DFT results

zinc-blende gallium arsenide, missing Ga atom (V_{Ga}), charge -2, spin 1/2, about C3v symmetry, nucleus: As with 3 Ga at 2.43 to 2.44 Å, 3.7 Å from the atom with the most spin, mean of 3 alike
functional: HSE06
remark: sensitive to the k-mesh; the isotropic part lacks core polarization; in a test radical the isotropic part was over 25% off the all-electron value
Fermi contact hyperfine constant of ⁷⁵As: 67.8 MHz
axial hyperfine interaction parameter b for ⁷⁵As (where A∥ = a + 2b): 9.14 MHz